Q: What does r2SCAN meta-GGA give for Nb2NiGa3 (P6_3/mmc, No. 194)?
A: The ⟨q_Bader⟩(Nb) is 0.73 e, the ⟨q_Bader⟩(Ni) is -0.64 e and the ⟨q_Bader⟩(Ga) is -0.28 e.